| Compound | Space group | Case | Method | Remark | Result |
|---|---|---|---|---|---|
| Mn2CoAl | F-43m | point defect W(Co), 1 in 8 | r2SCAN meta-GGA | doubtful | substitution energy 1.0 eV |
| Ru5GeSi4(110) slab | P4/mmm | 6.2 Å film | r2SCAN meta-GGA | - | E_vac − EF 4.8 eV |
| Ti2TaGe6 | C222 | - | r2SCAN meta-GGA | - | formation energy per atom -0.3 eV per atom |
| VB3 | C2/m | point defect Al(B) (4-fold site), 1 in 18 | HSE06 hybrid DFT | - | electronic DOS in a window of about ±0.4 eV centered on the Fermi energy 0.152 states/eV per atom |
| Ca2NH | R-3m | (11-20) surface, 14.1 Å film | BEEF-vdW | - | conduction band minimum below the vacuum level 2.2 eV |
| TiIrCuAl | F-43m | - | AM05 | - | electronic DOS in a window of about ±0.4 eV centered on the Fermi energy 0.658 states/eV per atom |
| ScPtGa(010) slab | Pnma | 8.7 Å film | HSE06 hybrid DFT | - | E_vac − EF 4.4 eV |
| Ta6VFe(100) slab | I4/mmm | 6.7 Å film | DFT (PBEsol) | doubtful | electronic DOS in a window of about ±0.2 eV centered on the Fermi energy 1.237 states/eV per atom |
| HfZr3Mo2Ge4 | Amm2 | - | DFT (PBEsol) | - | formation energy per atom -0.7 eV per atom |
| Ca6AuAg | I4/mmm | - | rMS-RPBEl | - | electronic DOS in a window of about ±0.4 eV centered on the Fermi energy 0.843 states/eV per atom |
| CoCuSn2 | P-6m2 | neutral point defect V(Co), 32-atom cell | r2SCAN meta-GGA | - | electronic DOS in a window of about ±0.4 eV centered on the Fermi energy 0.632 states/eV per atom |
| Mg2Cd5ZnS8 | Cm | neutral point defect Mg(i), 32-atom cell, from the pure elements | N12 | doubtful: it includes the strain energy of another functional's geometry | formation enthalpy 1.9 eV |
| ScFe2Pt9 | P4/mmm | neutral point defect V(Pt) (site 1 of 4), 24-atom cell | PBEsol+DMFT | not the ground state | largest paramagnetic-state d-shell local moment at long times 2.878 μ_B; instantaneous d-shell moment (maximum over sites) 3.016 μ_B |
| PdPt2Sb2 | R-3m | - | MACE-MPA-0 (machine-learned potential) | - | bulk modulus K 114 GPa |
| Al6P3As2Sb | Cm | neutral point defect V(Al) (site 1 of 6), 36-atom cell, from the pure elements | MS-PBEl | doubtful: it includes the strain energy of another functional's geometry | formation enthalpy 3.4 eV |
| Ti2SnS4Te2 | Cm | - | optB88-vdW | - | electronic DOS in a window of about ±0.4 eV centered on the Fermi energy 0.339 states/eV per atom; mixing enthalpy with respect to C2/m Ti3S4Te2 and C2/m Sn3S4Te2 50.02 meV/atom |
| MnFePtNi3 | P4mm | - | SOGGA | - | total magnetic moment per atom 1.4 Bohr magnetons per atom |
| rock-salt InP | Fm-3m | W substituting for In, 6.25% W | HSE06 hybrid DFT | - | electronic DOS in a window of about ±0.4 eV centered on the Fermi energy 0.257 states/eV per atom |
| HfZr2TiS8 | Pm | nanosheet, 2 layers | rVV10 | - | valence band maximum below the vacuum level 6.4 eV |
| Ti2Al(10-10) slab | P-62m | 4.3 Å film | SG4 | doubtful: it includes the strain energy of another functional's geometry | specific surface energy 1.9 J m-2 |
| Sc4AuGa3(110) slab | P4/mmm | 7.1 Å film | r2SCAN meta-GGA | - | specific surface energy 1.2 J m-2 |
| Y6Al2N(111) slab | Fm-3m | 16.4 Å film | r2SCAN meta-GGA | - | specific surface energy 1.1 J m-2 |
| HfSbS4 | - | nanosheet | HSE06 hybrid DFT | - | electronic DOS in a window of about ±0.4 eV centered on the Fermi energy 0.229 states/eV per atom |
| A15 V3Au | Pm-3n | point defect La(V), 1 in 24 | r2SCAN+SOC | - | electronic DOS in a window of about ±0.4 eV centered on the Fermi energy 1.238 states/eV per atom |